With DFT-LDA, we obtain for orthorhombic HfTi2VO8 (Cmmm) ((010) in-plane biaxial strain of +0.8%) a magnetic moment per atom of 0.08 Bohr magnetons per atom. Calculations on trigonal Mg2ZnO3 (P-3m1) with revTPSS yield a mean atomic volume of 9.6 Å^3/atom. With DFT (PBEsol), we obtain for triclinic Te4Se5 (P1) ((100) in-plane biaxial strain of +1.5%) a maximum distance from Te to its first-shell neighbors of 3.286 angstrom and an out-of-plane strain ε⊥ for the (100) orientation of -1.407 %. With WC, we obtain for monoclinic Al2TaBiO8 (P2) (remark: doubtful: it includes the strain energy of another functional's geometry) a formation energy of -2.35 eV/atom.